Relaxed structures from a DFT study of C on an outer site of N in free-standing monolayer WSi2N4

They can include metastable forms and reference structures, such as a clean host or a free molecule. Learned potentials proposed many of the starting structures, and made any amorphous part.

A slab (CN143Si72W36, charge +2, net moment 1 μB), relaxed in r2SCAN+rVV10:
252
Lattice="17.354 0 0 -8.677 15.029 0 0 0 23" pbc="T T F"
N 1.446 0.835 8.021
N 4.336 0.836 8.017
N 7.229 0.835 8.011
N 10.123 0.835 8.008
N 13.017 0.835 8.011
N 15.91 0.836 8.017
N 0.001 3.338 8.017
N 2.891 3.338 8.017
N 5.783 3.339 8.01
N 8.676 3.339 8.006
N 11.57 3.339 8.006
N 14.463 3.339 8.01
N -1.445 5.844 8.011
N 1.446 5.842 8.014
N 4.337 5.843 8.011
N 7.23 5.845 8.006
N 10.123 5.845 8.004
N 13.016 5.845 8.006
N 0 8.349 8.011
N 2.892 8.349 8.011
N -2.892 8.35 8.008
N 5.784 8.35 8.008
N 8.677 8.351 8.006
N 11.57 8.351 8.006
N -4.339 10.856 8.011
N -1.447 10.855 8.011
N 1.446 10.855 8.011
N 4.339 10.855 8.011
N 7.232 10.856 8.011
N 10.123 10.856 8.01
N -5.786 13.361 8.017
N -2.895 13.361 8.014
N -0.001 13.36 8.011
N 2.893 13.36 8.011
N 5.787 13.361 8.014
N 8.678 13.361 8.017
Si 0.001 1.67 8.499
Si 2.891 1.67 8.499
Si 5.783 1.67 8.49
Si 8.677 1.67 8.484
Si 11.57 1.67 8.484
Si 14.463 1.67 8.49
Si -1.446 4.174 8.49
Si 1.446 4.174 8.495
Si 4.338 4.174 8.49
Si 7.23 4.175 8.483
Si 10.123 4.175 8.481
Si 13.016 4.175 8.483
Si -2.892 6.68 8.484
Si 0 6.679 8.489
Si 2.892 6.679 8.489
Si 5.784 6.68 8.484
Si 8.677 6.68 8.481
Si 11.569 6.68 8.481
Si -4.338 9.185 8.484
Si -1.446 9.185 8.487
Si 1.446 9.184 8.488
Si 4.338 9.185 8.487
Si 7.231 9.185 8.484
Si 10.123 9.185 8.483
Si -5.785 11.691 8.489
Si -2.893 11.691 8.489
Si 0 11.69 8.488
Si 2.893 11.69 8.488
Si 5.785 11.691 8.489
Si 8.678 11.691 8.489
Si -7.231 14.196 8.499
Si -4.34 14.195 8.494
Si -1.447 14.195 8.489
Si 1.446 14.195 8.487
Si 4.34 14.195 8.489
Si 7.232 14.195 8.494
N 0.001 1.67 10.243
N 2.891 1.67 10.243
N 5.782 1.672 10.233
N 8.677 1.669 10.227
N 11.569 1.669 10.227
N 14.464 1.672 10.233
N -1.446 4.173 10.233
N 1.446 4.173 10.238
N 4.339 4.173 10.233
N 7.231 4.175 10.226
N 10.123 4.175 10.224
N 13.015 4.175 10.226
N -2.892 6.68 10.227
N 0.001 6.678 10.232
N 2.892 6.678 10.232
N 5.784 6.68 10.227
N 8.677 6.68 10.224
N 11.569 6.68 10.224
N -4.338 9.185 10.227
N -1.446 9.185 10.23
N 1.446 9.184 10.231
N 4.338 9.185 10.23
N 7.23 9.185 10.227
N 10.123 9.185 10.226
N -5.787 11.691 10.233
N -2.894 11.691 10.232
N 0 11.69 10.231
N 2.893 11.69 10.231
N 5.786 11.691 10.232
N 8.679 11.691 10.233
N -7.231 14.196 10.243
N -4.34 14.195 10.238
N -1.448 14.195 10.232
N 1.446 14.194 10.23
N 4.34 14.195 10.232
N 7.233 14.196 10.238
W -0.001 0 11.49
W 2.893 0 11.49
W 5.784 0.002 11.48
W 8.677 0 11.474
W 11.57 0 11.474
W 14.462 0.002 11.479
W -1.449 2.507 11.482
W 1.446 2.506 11.49
W 4.341 2.507 11.482
W 7.233 2.506 11.472
W 10.123 2.506 11.47
W 13.013 2.506 11.472
W -2.895 5.012 11.472
W -0.001 5.009 11.48
W 2.893 5.009 11.48
W 5.787 5.012 11.472
W 8.678 5.01 11.468
W 11.569 5.01 11.468
W -4.339 7.514 11.47
W -1.446 7.515 11.474
W 1.446 7.515 11.476
W 4.338 7.515 11.474
W 7.232 7.514 11.47
W 10.123 7.514 11.468
W -5.784 10.017 11.472
W -2.893 10.02 11.474
W -0.001 10.019 11.475
W 2.893 10.019 11.475
W 5.785 10.02 11.474
W 8.677 10.017 11.472
W -7.231 12.522 11.482
W -4.34 12.524 11.48
W -1.446 12.524 11.476
W 1.446 12.525 11.475
W 4.338 12.524 11.476
W 7.232 12.524 11.479
N 0.001 1.67 12.736
N 2.892 1.67 12.736
N 5.793 1.673 12.721
N 8.679 1.672 12.716
N 11.567 1.672 12.716
N 14.454 1.673 12.72
N -1.453 4.18 12.721
N 1.446 4.177 12.729
N 4.345 4.18 12.721
N 7.235 4.177 12.714
N 10.123 4.176 12.713
N 13.012 4.177 12.715
N -2.895 6.681 12.716
N -0.001 6.681 12.721
N 2.893 6.681 12.721
N 5.787 6.681 12.716
N 8.678 6.679 12.713
N 11.568 6.679 12.713
N -4.339 9.182 12.716
N -1.447 9.185 12.719
N 1.446 9.185 12.72
N 4.339 9.185 12.719
N 7.231 9.182 12.716
N 10.123 9.181 12.714
N -5.783 11.681 12.72
N -2.892 11.688 12.721
N 0 11.689 12.72
N 2.892 11.69 12.72
N 5.784 11.689 12.721
N 8.676 11.681 12.72
N -7.231 14.195 12.735
N -4.337 14.193 12.729
N -1.445 14.195 12.721
N 1.446 14.195 12.719
N 4.337 14.195 12.721
N 7.229 14.193 12.729
Si -0.048 1.698 14.489
Si 2.94 1.698 14.489
Si 5.807 1.673 14.464
Si 8.683 1.671 14.459
Si 11.563 1.671 14.459
Si 14.44 1.674 14.464
Si -1.46 4.192 14.464
Si 1.446 4.178 14.475
Si 4.352 4.192 14.464
Si 7.237 4.178 14.458
Si 10.123 4.177 14.456
Si 13.009 4.179 14.458
Si -2.896 6.685 14.459
Si -0.001 6.683 14.465
Si 2.893 6.683 14.465
Si 5.788 6.685 14.458
Si 8.678 6.679 14.456
Si 11.568 6.679 14.456
Si -4.336 9.179 14.459
Si -1.446 9.185 14.462
Si 1.446 9.186 14.463
Si 4.338 9.185 14.462
Si 7.229 9.179 14.459
Si 10.123 9.178 14.458
Si -5.777 11.669 14.464
Si -2.89 11.688 14.465
Si 0.001 11.689 14.463
Si 2.891 11.689 14.463
Si 5.782 11.688 14.465
Si 8.669 11.669 14.463
Si -7.231 14.139 14.489
Si -4.336 14.193 14.474
Si -1.443 14.193 14.465
Si 1.446 14.194 14.462
Si 4.335 14.193 14.465
Si 7.228 14.193 14.474
N 4.378 0.837 14.948
N 7.246 0.835 14.94
N 10.123 0.835 14.938
N 13 0.835 14.94
N 15.868 0.838 14.948
N 5.795 3.346 14.938
N 8.68 3.341 14.934
N 11.566 3.341 14.934
N 14.451 3.346 14.937
N -0.022 3.374 14.948
N 2.914 3.374 14.948
N 7.234 5.847 14.934
N 10.123 5.845 14.933
N 13.013 5.847 14.934
N -1.453 5.858 14.94
N 1.446 5.852 14.943
N 4.345 5.858 14.94
N 8.676 8.346 14.934
N 11.57 8.346 14.934
N -2.892 8.35 14.938
N 0 8.352 14.94
N 2.892 8.353 14.94
N 5.784 8.35 14.938
N -4.331 10.842 14.94
N 7.223 10.842 14.94
N 10.123 10.843 14.937
N -1.444 10.854 14.94
N 1.446 10.855 14.94
N 4.336 10.854 14.94
N -5.767 13.324 14.948
N 8.659 13.324 14.948
N -2.887 13.356 14.944
N 0.002 13.358 14.94
N 2.89 13.358 14.94
N 5.779 13.356 14.943
C 1.446 0.835 14.996

A slab (CN143Si72W36, charge +1), relaxed in r2SCAN+rVV10:
252
Lattice="17.354 0 0 -8.677 15.029 0 0 0 23" pbc="T T F"
N 7.229 0.835 7.946
N 10.123 0.835 7.942
N 13.018 0.835 7.946
N 5.783 3.339 7.946
N 8.676 3.34 7.939
N 11.57 3.34 7.939
N 14.464 3.339 7.946
N -1.445 5.843 7.946
N 4.338 5.843 7.946
N 7.23 5.845 7.939
N 10.123 5.845 7.937
N 13.017 5.845 7.939
N 0.001 8.349 7.945
N 2.892 8.349 7.945
N -2.892 8.35 7.942
N 5.784 8.35 7.942
N 8.677 8.351 7.939
N 11.57 8.351 7.939
N -4.339 10.857 7.946
N -1.447 10.856 7.945
N 1.446 10.855 7.945
N 4.34 10.856 7.945
N 7.232 10.857 7.946
N 10.123 10.857 7.946
N -0.001 13.36 7.945
N 2.894 13.36 7.945
N 1.446 0.836 7.959
N 4.336 0.836 7.955
N 15.911 0.836 7.955
N 0.002 3.338 7.955
N 2.891 3.338 7.955
N 1.446 5.842 7.951
N -5.786 13.362 7.955
N -2.895 13.361 7.951
N 5.788 13.361 7.951
N 8.679 13.362 7.955
Si 0.002 1.67 8.446
Si 2.891 1.67 8.446
Si 5.783 1.67 8.434
Si 8.676 1.67 8.426
Si 11.57 1.67 8.426
Si 14.464 1.67 8.434
Si -1.444 4.174 8.434
Si 1.446 4.173 8.442
Si 4.337 4.174 8.434
Si 7.23 4.175 8.425
Si 10.123 4.175 8.422
Si 13.017 4.175 8.425
Si -2.891 6.68 8.426
Si 0.001 6.679 8.432
Si 2.892 6.679 8.432
Si 5.784 6.68 8.426
Si 8.677 6.68 8.422
Si 11.57 6.68 8.422
Si -4.338 9.186 8.426
Si -1.446 9.185 8.428
Si 1.446 9.184 8.43
Si 4.339 9.185 8.429
Si 7.231 9.186 8.426
Si 10.123 9.186 8.425
Si -5.785 11.692 8.434
Si -2.893 11.691 8.432
Si 0 11.69 8.43
Si 2.893 11.69 8.43
Si 5.786 11.691 8.432
Si 8.678 11.692 8.435
Si -7.231 14.196 8.446
Si -4.341 14.196 8.442
Si -1.447 14.195 8.432
Si 1.446 14.194 8.428
Si 4.34 14.195 8.432
Si 7.234 14.196 8.442
N 0.002 1.669 10.184
N 2.891 1.669 10.184
N 5.783 1.669 10.173
N 8.677 1.669 10.164
N 11.569 1.669 10.164
N 14.463 1.669 10.173
N -1.444 4.174 10.173
N 1.446 4.173 10.181
N 4.337 4.174 10.173
N 7.231 4.175 10.163
N 10.123 4.175 10.16
N 13.016 4.175 10.163
N -2.891 6.681 10.164
N 0.001 6.68 10.171
N 2.892 6.68 10.171
N 5.784 6.681 10.164
N 8.677 6.68 10.161
N 11.57 6.68 10.16
N -4.337 9.186 10.164
N -1.445 9.186 10.167
N 1.446 9.185 10.168
N 4.338 9.185 10.167
N 7.229 9.186 10.164
N 10.123 9.185 10.163
N -5.784 11.692 10.173
N -2.892 11.691 10.171
N 0 11.69 10.168
N 2.892 11.69 10.168
N 5.785 11.691 10.171
N 8.677 11.692 10.173
N -7.231 14.197 10.184
N -4.34 14.196 10.181
N -1.447 14.194 10.171
N 1.446 14.193 10.167
N 4.339 14.194 10.171
N 7.233 14.196 10.181
W 0.005 0.003 11.437
W 2.888 0.003 11.437
W 8.678 0 11.413
W 11.568 0 11.413
W -1.446 2.506 11.423
W 1.446 2.5 11.437
W 4.339 2.506 11.423
W 7.232 2.506 11.41
W 10.123 2.505 11.407
W 13.015 2.506 11.41
W -2.893 5.011 11.41
W 0.002 5.011 11.42
W 2.891 5.011 11.42
W 5.786 5.011 11.41
W 8.678 5.011 11.406
W 11.569 5.011 11.406
W -4.338 7.515 11.408
W -1.446 7.516 11.413
W 1.446 7.515 11.416
W 4.339 7.516 11.413
W 7.23 7.515 11.408
W 10.123 7.514 11.406
W -5.785 10.019 11.41
W -2.891 10.019 11.413
W 0.001 10.02 11.414
W 2.891 10.021 11.414
W 5.784 10.019 11.413
W 8.677 10.019 11.41
W -7.231 12.524 11.423
W -4.336 12.526 11.42
W -1.446 12.525 11.416
W 1.446 12.523 11.414
W 4.339 12.525 11.416
W 7.229 12.526 11.42
W -2.892 15.027 11.42
W 5.785 15.027 11.42
N -0.006 1.674 12.678
N 2.898 1.674 12.678
N 5.794 1.674 12.657
N 8.68 1.672 12.654
N 11.567 1.672 12.654
N 14.453 1.674 12.657
N -1.454 4.181 12.657
N 1.446 4.179 12.669
N 4.346 4.181 12.657
N 7.235 4.177 12.652
N 10.123 4.176 12.651
N 13.012 4.177 12.652
N -2.895 6.682 12.654
N -0.001 6.683 12.661
N 2.894 6.683 12.661
N 5.788 6.682 12.654
N 8.678 6.68 12.651
N 11.569 6.68 12.651
N -4.338 9.182 12.654
N -1.446 9.185 12.658
N 1.446 9.186 12.66
N 4.339 9.185 12.658
N 7.231 9.182 12.654
N 10.123 9.181 12.652
N -5.783 11.68 12.657
N -2.89 11.687 12.661
N 0.001 11.689 12.66
N 2.891 11.689 12.66
N 5.783 11.687 12.661
N 8.676 11.68 12.657
N -7.231 14.188 12.678
N -4.335 14.192 12.669
N -1.443 14.194 12.661
N 1.446 14.195 12.658
N 4.335 14.194 12.661
N 7.227 14.192 12.669
Si 5.792 1.671 14.401
Si 8.68 1.671 14.395
Si 11.567 1.671 14.395
Si 14.455 1.671 14.401
Si -1.449 4.181 14.401
Si 1.447 4.168 14.418
Si 4.342 4.181 14.401
Si 7.233 4.176 14.394
Si 10.123 4.176 14.392
Si 13.014 4.176 14.394
Si -2.894 6.682 14.395
Si 0 6.679 14.404
Si 2.893 6.679 14.403
Si 5.787 6.682 14.395
Si 8.678 6.68 14.392
Si 11.569 6.68 14.392
Si -4.337 9.182 14.395
Si -1.446 9.185 14.4
Si 1.446 9.185 14.402
Si 4.339 9.185 14.4
Si 7.23 9.182 14.395
Si 10.123 9.182 14.394
Si -5.781 11.684 14.401
Si -2.893 11.69 14.403
Si 0 11.69 14.402
Si 2.893 11.69 14.402
Si 5.786 11.69 14.404
Si 8.674 11.684 14.401
Si -4.345 14.198 14.418
Si -1.446 14.195 14.403
Si 1.446 14.194 14.4
Si 4.339 14.195 14.403
Si 7.237 14.198 14.418
Si 0.013 1.663 14.471
Si 2.88 1.663 14.471
Si -7.231 14.209 14.471
N 4.376 0.837 14.886
N 7.243 0.837 14.879
N 10.123 0.836 14.878
N 13.004 0.837 14.879
N 15.871 0.837 14.886
N 5.794 3.345 14.875
N 8.68 3.342 14.875
N 11.567 3.342 14.875
N 14.453 3.345 14.876
N -0.019 3.372 14.886
N 2.912 3.372 14.886
N 7.234 5.847 14.875
N 10.123 5.845 14.874
N 13.013 5.847 14.875
N -1.453 5.855 14.879
N 1.447 5.852 14.884
N 4.346 5.855 14.879
N -2.892 8.35 14.878
N 5.785 8.35 14.878
N 8.677 8.347 14.875
N 11.57 8.347 14.875
N 0 8.352 14.883
N 2.893 8.352 14.883
N -4.333 10.844 14.879
N 7.226 10.844 14.879
N 10.123 10.845 14.876
N -1.444 10.854 14.883
N 1.446 10.855 14.883
N 4.337 10.854 14.883
N -5.767 13.327 14.886
N 8.66 13.327 14.886
N -2.886 13.356 14.884
N 0.002 13.359 14.883
N 2.891 13.359 14.883
N 5.779 13.356 14.884
C 1.446 0.836 15.063

A slab (CN143Si72W36, charge +1, net moment 2 μB), relaxed in r2SCAN+rVV10:
252
Lattice="17.354 0 0 -8.677 15.029 0 0 0 23" pbc="T T F"
N 1.446 0.835 8.014
N 4.336 0.835 8.01
N 7.229 0.835 8.003
N 10.123 0.835 8
N 13.017 0.835 8.003
N 15.91 0.835 8.01
N 0.001 3.338 8.01
N 2.891 3.338 8.01
N 5.783 3.339 8.002
N 8.676 3.339 7.998
N 11.57 3.339 7.998
N 14.463 3.339 8.002
N -1.445 5.844 8.003
N 1.446 5.843 8.006
N 4.337 5.844 8.003
N 7.23 5.845 7.998
N 10.123 5.845 7.996
N 13.016 5.845 7.998
N 0 8.349 8.004
N 2.892 8.349 8.004
N -2.892 8.35 8
N 5.784 8.35 8
N 8.677 8.351 7.998
N 11.57 8.351 7.998
N -4.339 10.856 8.003
N -1.447 10.855 8.004
N 1.446 10.855 8.004
N 4.339 10.855 8.004
N 7.231 10.856 8.003
N 10.123 10.856 8.002
N -5.786 13.361 8.01
N -2.895 13.361 8.006
N -0.001 13.36 8.004
N 2.893 13.36 8.004
N 5.787 13.361 8.006
N 8.678 13.361 8.01
Si 0.001 1.67 8.5
Si 2.891 1.67 8.5
Si 5.783 1.67 8.49
Si 8.677 1.67 8.485
Si 11.569 1.67 8.485
Si 14.463 1.67 8.49
Si -1.446 4.174 8.49
Si 1.446 4.174 8.495
Si 4.338 4.174 8.49
Si 7.23 4.175 8.484
Si 10.123 4.175 8.481
Si 13.016 4.175 8.484
Si -2.892 6.68 8.485
Si 0 6.679 8.49
Si 2.892 6.679 8.49
Si 5.784 6.68 8.485
Si 8.677 6.68 8.481
Si 11.569 6.68 8.481
Si -4.338 9.185 8.485
Si -1.446 9.185 8.487
Si 1.446 9.184 8.488
Si 4.338 9.185 8.487
Si 7.231 9.185 8.485
Si 10.123 9.185 8.483
Si -5.785 11.69 8.49
Si -2.893 11.69 8.49
Si 0 11.69 8.489
Si 2.892 11.69 8.488
Si 5.785 11.69 8.489
Si 8.678 11.69 8.49
Si -7.231 14.196 8.5
Si -4.34 14.195 8.495
Si -1.447 14.195 8.49
Si 1.446 14.194 8.487
Si 4.339 14.195 8.49
Si 7.232 14.195 8.495
N 0.001 1.669 10.239
N 2.891 1.67 10.239
N 5.783 1.672 10.228
N 8.677 1.669 10.223
N 11.569 1.669 10.223
N 14.464 1.672 10.228
N -1.447 4.173 10.228
N 1.446 4.173 10.234
N 4.339 4.173 10.228
N 7.231 4.175 10.222
N 10.123 4.175 10.219
N 13.015 4.175 10.222
N -2.892 6.68 10.223
N 0.001 6.678 10.228
N 2.891 6.678 10.228
N 5.784 6.68 10.223
N 8.677 6.68 10.219
N 11.569 6.68 10.219
N -4.338 9.185 10.223
N -1.446 9.185 10.226
N 1.446 9.184 10.227
N 4.338 9.185 10.226
N 7.23 9.185 10.223
N 10.123 9.184 10.221
N -5.787 11.691 10.228
N -2.894 11.691 10.228
N 0 11.69 10.227
N 2.892 11.69 10.227
N 5.786 11.691 10.228
N 8.679 11.691 10.228
N -7.231 14.196 10.239
N -4.34 14.195 10.234
N -1.448 14.195 10.228
N 1.446 14.194 10.226
N 4.34 14.195 10.228
N 7.232 14.195 10.234
W -0.001 0 11.489
W 2.894 0 11.489
W 5.784 0.002 11.478
W 8.676 0 11.473
W 11.57 0 11.473
W 14.462 0.002 11.478
W -1.449 2.507 11.48
W 1.446 2.507 11.489
W 4.341 2.507 11.48
W 7.233 2.506 11.47
W 10.123 2.506 11.468
W 13.013 2.506 11.47
W -2.895 5.012 11.47
W -0.001 5.009 11.478
W 2.893 5.009 11.478
W 5.787 5.012 11.47
W 8.677 5.01 11.467
W 11.569 5.01 11.467
W -4.34 7.514 11.468
W -1.446 7.514 11.473
W 1.446 7.515 11.475
W 4.338 7.514 11.473
W 7.232 7.514 11.468
W 10.123 7.514 11.467
W -5.784 10.017 11.47
W -2.893 10.02 11.473
W -0.001 10.019 11.474
W 2.893 10.019 11.474
W 5.785 10.02 11.473
W 8.676 10.017 11.47
W -7.231 12.521 11.48
W -4.34 12.524 11.478
W -1.446 12.524 11.475
W 1.446 12.526 11.474
W 4.338 12.524 11.475
W 7.232 12.524 11.478
N 0 1.67 12.737
N 2.892 1.67 12.737
N 5.793 1.674 12.722
N 8.679 1.672 12.717
N 11.567 1.672 12.717
N 14.453 1.674 12.722
N -1.453 4.18 12.722
N 1.446 4.178 12.73
N 4.346 4.18 12.722
N 7.235 4.177 12.716
N 10.123 4.176 12.715
N 13.012 4.177 12.716
N -2.895 6.681 12.717
N -0.001 6.681 12.723
N 2.893 6.681 12.723
N 5.787 6.681 12.717
N 8.678 6.679 12.714
N 11.568 6.679 12.714
N -4.339 9.182 12.717
N -1.447 9.184 12.721
N 1.446 9.185 12.721
N 4.339 9.184 12.72
N 7.231 9.182 12.717
N 10.123 9.18 12.716
N -5.784 11.681 12.722
N -2.892 11.688 12.723
N 0 11.689 12.721
N 2.892 11.689 12.721
N 5.784 11.688 12.723
N 8.676 11.681 12.722
N -7.231 14.195 12.737
N -4.336 14.193 12.73
N -1.445 14.195 12.723
N 1.446 14.195 12.721
N 4.337 14.195 12.723
N 7.228 14.193 12.73
Si -0.045 1.696 14.488
Si 2.937 1.696 14.488
Si 5.806 1.673 14.461
Si 8.683 1.671 14.456
Si 11.563 1.671 14.456
Si 14.44 1.674 14.461
Si -1.46 4.192 14.461
Si 1.446 4.178 14.472
Si 4.352 4.192 14.461
Si 7.236 4.178 14.455
Si 10.123 4.176 14.453
Si 13.009 4.178 14.455
Si -2.896 6.685 14.456
Si -0.001 6.683 14.462
Si 2.893 6.683 14.462
Si 5.788 6.685 14.456
Si 8.678 6.679 14.453
Si 11.568 6.679 14.453
Si -4.337 9.179 14.456
Si -1.446 9.185 14.459
Si 1.446 9.186 14.46
Si 4.338 9.185 14.459
Si 7.229 9.179 14.456
Si 10.123 9.178 14.455
Si -5.777 11.67 14.461
Si -2.89 11.688 14.462
Si 0.001 11.689 14.46
Si 2.891 11.689 14.46
Si 5.782 11.688 14.462
Si 8.669 11.67 14.461
Si -7.231 14.143 14.488
Si -4.336 14.193 14.472
Si -1.443 14.193 14.462
Si 1.446 14.194 14.459
Si 4.335 14.193 14.462
Si 7.228 14.193 14.472
N 7.246 0.835 14.945
N 10.123 0.835 14.943
N 13 0.835 14.945
N 5.795 3.346 14.942
N 8.68 3.341 14.94
N 11.566 3.341 14.94
N 14.451 3.346 14.942
N 7.233 5.847 14.939
N 10.123 5.845 14.939
N 13.012 5.847 14.939
N -1.453 5.858 14.945
N 1.446 5.852 14.948
N 4.345 5.858 14.945
N 8.676 8.346 14.939
N 11.57 8.346 14.939
N -2.892 8.35 14.943
N 0 8.352 14.945
N 2.892 8.353 14.945
N 5.784 8.35 14.943
N -4.331 10.842 14.945
N 7.223 10.842 14.944
N 10.123 10.843 14.942
N -1.444 10.853 14.945
N 1.446 10.855 14.945
N 4.336 10.853 14.945
N -2.887 13.356 14.949
N 0.002 13.358 14.945
N 2.89 13.358 14.945
N 5.779 13.356 14.948
C 1.446 0.835 15.004
N 4.378 0.837 14.953
N 15.868 0.837 14.953
N -0.022 3.374 14.953
N 2.914 3.374 14.953
N -5.767 13.324 14.953
N 8.659 13.324 14.953

A slab (CN143Si72W36, net moment 1 μB), relaxed in r2SCAN+rVV10:
252
Lattice="17.354 0 0 -8.677 15.029 0 0 0 23" pbc="T T F"
N 4.336 0.835 7.946
N 7.229 0.835 7.936
N 10.123 0.835 7.932
N 13.018 0.835 7.936
N 15.911 0.835 7.946
N 0.001 3.338 7.946
N 2.891 3.338 7.946
N 5.783 3.339 7.936
N 8.676 3.339 7.93
N 11.57 3.339 7.93
N 14.464 3.339 7.936
N -1.445 5.843 7.936
N 1.446 5.842 7.941
N 4.337 5.843 7.936
N 7.23 5.845 7.929
N 10.123 5.845 7.928
N 13.017 5.845 7.93
N 0 8.349 7.936
N 2.892 8.349 7.936
N -2.892 8.35 7.932
N 5.784 8.35 7.932
N 8.677 8.351 7.929
N 11.57 8.351 7.929
N -4.339 10.857 7.936
N -1.447 10.855 7.936
N 1.446 10.855 7.936
N 4.339 10.856 7.936
N 7.232 10.857 7.936
N 10.123 10.857 7.936
N -5.786 13.362 7.946
N -2.895 13.361 7.941
N -0.001 13.36 7.936
N 2.893 13.36 7.936
N 5.788 13.361 7.941
N 8.679 13.362 7.946
N 1.446 0.835 7.95
Si 0.002 1.669 8.446
Si 2.891 1.669 8.446
Si 5.782 1.67 8.433
Si 8.676 1.67 8.424
Si 11.57 1.67 8.424
Si 14.464 1.67 8.433
Si -1.445 4.174 8.433
Si 1.446 4.172 8.441
Si 4.337 4.173 8.433
Si 7.23 4.174 8.423
Si 10.123 4.175 8.42
Si 13.017 4.174 8.423
Si -2.891 6.68 8.424
Si 0 6.678 8.431
Si 2.892 6.678 8.431
Si 5.784 6.679 8.424
Si 8.677 6.68 8.42
Si 11.57 6.68 8.42
Si -4.338 9.186 8.424
Si -1.446 9.185 8.427
Si 1.446 9.184 8.428
Si 4.338 9.185 8.427
Si 7.231 9.186 8.424
Si 10.123 9.186 8.423
Si -5.785 11.692 8.433
Si -2.894 11.691 8.431
Si -0.001 11.69 8.428
Si 2.893 11.69 8.428
Si 5.786 11.691 8.431
Si 8.678 11.692 8.433
Si -7.231 14.196 8.446
Si -4.341 14.196 8.441
Si -1.448 14.195 8.431
Si 1.446 14.194 8.427
Si 4.34 14.195 8.431
Si 7.233 14.196 8.441
N 0.002 1.669 10.18
N 2.89 1.669 10.18
N 5.783 1.669 10.167
N 8.677 1.669 10.158
N 11.569 1.669 10.158
N 14.463 1.669 10.166
N -1.445 4.174 10.167
N 1.446 4.172 10.175
N 4.337 4.175 10.166
N 7.231 4.175 10.157
N 10.123 4.175 10.155
N 13.015 4.175 10.157
N -2.891 6.681 10.158
N 0.001 6.679 10.165
N 2.891 6.679 10.165
N 5.783 6.681 10.158
N 8.677 6.68 10.154
N 11.57 6.68 10.154
N -4.337 9.185 10.158
N -1.445 9.185 10.161
N 1.446 9.185 10.163
N 4.338 9.185 10.161
N 7.229 9.185 10.158
N 10.123 9.185 10.157
N -5.784 11.691 10.166
N -2.892 11.691 10.165
N 0 11.69 10.163
N 2.892 11.69 10.163
N 5.785 11.691 10.165
N 8.677 11.691 10.166
N -7.231 14.197 10.18
N -4.341 14.196 10.175
N -1.447 14.194 10.165
N 1.446 14.193 10.162
N 4.339 14.194 10.165
N 7.233 14.196 10.175
W 0.004 0.003 11.435
W 2.888 0.003 11.435
W 5.785 0 11.417
W 8.678 0 11.41
W 11.569 0 11.41
W 14.462 0 11.417
W -1.446 2.505 11.42
W 1.446 2.501 11.435
W 4.338 2.505 11.42
W 7.232 2.506 11.407
W 10.123 2.505 11.405
W 13.014 2.506 11.407
W -2.894 5.011 11.407
W 0.001 5.01 11.417
W 2.892 5.01 11.417
W 5.786 5.011 11.407
W 8.678 5.01 11.403
W 11.569 5.01 11.403
W -4.338 7.515 11.404
W -1.446 7.515 11.41
W 1.446 7.515 11.413
W 4.339 7.515 11.41
W 7.231 7.515 11.404
W 10.123 7.514 11.403
W -5.785 10.018 11.407
W -2.892 10.019 11.41
W 0 10.02 11.411
W 2.892 10.02 11.411
W 5.784 10.019 11.41
W 8.677 10.018 11.407
W -7.231 12.525 11.42
W -4.338 12.525 11.417
W -1.446 12.525 11.413
W 1.446 12.524 11.411
W 4.338 12.525 11.413
W 7.23 12.525 11.417
N -0.009 1.675 12.68
N 2.901 1.675 12.68
N 5.794 1.674 12.657
N 8.68 1.672 12.654
N 11.566 1.672 12.654
N 14.452 1.674 12.657
N -1.454 4.181 12.657
N 1.446 4.18 12.669
N 4.347 4.181 12.657
N 7.235 4.177 12.652
N 10.123 4.176 12.651
N 13.012 4.177 12.652
N -2.895 6.681 12.654
N -0.001 6.683 12.66
N 2.894 6.683 12.66
N 5.788 6.681 12.654
N 8.678 6.679 12.651
N 11.568 6.679 12.651
N -4.339 9.181 12.654
N -1.446 9.185 12.658
N 1.446 9.186 12.66
N 4.339 9.185 12.658
N 7.231 9.181 12.654
N 10.123 9.18 12.652
N -5.783 11.68 12.657
N -2.891 11.687 12.66
N 0.001 11.689 12.66
N 2.891 11.689 12.66
N 5.783 11.687 12.66
N 8.676 11.679 12.657
N -7.231 14.184 12.68
N -4.335 14.192 12.669
N -1.443 14.194 12.66
N 1.446 14.195 12.658
N 4.335 14.194 12.66
N 7.227 14.192 12.669
Si 5.791 1.67 14.397
Si 8.679 1.671 14.391
Si 11.567 1.671 14.391
Si 14.455 1.67 14.397
Si -1.449 4.18 14.397
Si 1.446 4.168 14.415
Si 4.341 4.18 14.397
Si 7.232 4.176 14.39
Si 10.123 4.176 14.387
Si 13.014 4.176 14.39
Si -2.894 6.682 14.391
Si 0 6.679 14.399
Si 2.892 6.679 14.399
Si 5.786 6.682 14.391
Si 8.677 6.68 14.387
Si 11.569 6.68 14.387
Si -4.338 9.182 14.391
Si -1.446 9.185 14.395
Si 1.446 9.185 14.397
Si 4.338 9.185 14.395
Si 7.23 9.182 14.391
Si 10.123 9.183 14.389
Si -5.781 11.684 14.397
Si -2.893 11.69 14.399
Si 0 11.69 14.397
Si 2.892 11.69 14.397
Si 5.785 11.69 14.399
Si 8.674 11.684 14.396
Si -4.345 14.198 14.415
Si -1.447 14.195 14.399
Si 1.446 14.194 14.395
Si 4.339 14.195 14.399
Si 7.237 14.198 14.415
Si 0.016 1.661 14.466
Si 2.876 1.661 14.466
Si -7.231 14.213 14.467
N 4.376 0.836 14.889
N 7.243 0.836 14.882
N 10.123 0.836 14.881
N 13.003 0.836 14.882
N 15.87 0.836 14.89
N 5.793 3.345 14.879
N 8.68 3.342 14.878
N 11.566 3.342 14.878
N 14.453 3.345 14.879
N -0.019 3.372 14.89
N 2.912 3.372 14.889
N 7.234 5.847 14.878
N 10.123 5.845 14.877
N 13.012 5.847 14.878
N -1.453 5.855 14.882
N 1.446 5.852 14.888
N 4.345 5.855 14.882
N -2.893 8.35 14.881
N 5.785 8.35 14.881
N 8.677 8.346 14.878
N 11.569 8.346 14.878
N 0 8.352 14.885
N 2.893 8.352 14.885
N -4.334 10.844 14.882
N 7.226 10.844 14.882
N 10.123 10.844 14.879
N -1.445 10.853 14.885
N 1.446 10.855 14.886
N 4.337 10.853 14.885
N -5.767 13.327 14.89
N 8.659 13.327 14.889
N -2.886 13.356 14.888
N 0.002 13.359 14.885
N 2.89 13.359 14.885
N 5.778 13.356 14.888
C 1.446 0.835 15.072
